Simulation summary

* BiSe₂ (space group C2/m, #12): r2SCAN+rVV10 formation enthalpy -0.29 eV atom⁻¹
* Ga₅FeSc₃ (space group Amm2, #38): DFT (r2SCAN) formation enthalpy -0.55 eV atom⁻¹
* Pt₂Pd₃Ca₈ (space group Cmmm, #65): DFT (r2SCAN) formation enthalpy -0.69 eV atom⁻¹
* AmAuBaSe₃ (space group Cmcm, #63): r2SCAN+rVV10 formation enthalpy -1.60 eV atom⁻¹
* Ir₆TiHf (space group P4/mmm, #123): DFT (r2SCAN) formation enthalpy -0.81 eV atom⁻¹
* PuTlNaBr₆ (space group P-31c, #163): r2SCAN+rVV10 formation enthalpy -1.49 eV atom⁻¹
* Cu4Ge (space group I4/m): DFT (r2SCAN) formation enthalpy 0.02 eV atom⁻¹
* YBa₃Te₄ (space group Cmmm, #65): r2SCAN+rVV10 formation enthalpy -1.93 eV atom⁻¹
* HfTi5C3 (space group C2/m): DFT (r2SCAN) formation enthalpy -0.70 eV atom⁻¹
* UNa₂K₂S₄ (space group C2/m, #12): r2SCAN+rVV10 formation enthalpy -1.54 eV atom⁻¹
* FeNbGe (space group P-62m, #189): DFT (r2SCAN) formation enthalpy -0.35 eV atom⁻¹
* InCdMgCl₅ (space group C2/c, #15): r2SCAN+rVV10 formation enthalpy -1.56 eV atom⁻¹